Computed values

diamond cubic Si (space group Fd-3m), Zn-B pair (Zn_Si–B_Si), in its lowest form at each charge | DD-r²SCAN | lowest eigenvalue of the elastic dipole tensor in charge state -1, with the Fermi level at the VBM (positive for lattice expansion) -8.5 eV | middle eigenvalue of the elastic dipole tensor, charge state -1, EF at the valence band maximum (positive for lattice expansion) -3.4 eV | maximum principal elastic dipole, charge -1, EF − E_VBM = 0 (positive for expansion) -3.4 eV